First-principles data

compound & system & method & nearest-neighbour K–Al distance, charge state +1 [angstrom] \\
\hline
zinc-blende AlP & potassium in an interstitial position (K(i)) & DD-RSH-CAM & 2.61 \\